Computed values

With HSE06 on r²SCAN geometries, we obtain for an O atom (neighbours Ga at 1.89 Å (which has 4 O), Ga at 1.94 Å (4 O), Zn at 2.05 Å (4 O), Zn at 2.12 Å (4 O); 1.91 Å from the defect) at an O vacancy (charge +1; the missing O was bonded to 1 In, 1 Ga and 1 Zn; nearest metals Ga at 1.6 Å, Zn at 1.8 Å, In at 2.0 Å, Zn at 3.4 Å and In at 3.4 Å) in a-InGaZnO4 obtained at a quenching rate of 3 K ps⁻¹ (remark: not checked against measurements; a learned potential made the glass; this form is never the stable one in HSE06) an oxygen-17 isotropic hyperfine coupling (HFC) of -114 MHz, a smallest-magnitude principal component of the oxygen-17 hyperfine interaction of -102 MHz, an intermediate-magnitude ¹⁷O A-tensor principal component of -103 MHz and a ¹⁷O hyperfine coupling Azz (largest-magnitude principal value) of -137 MHz.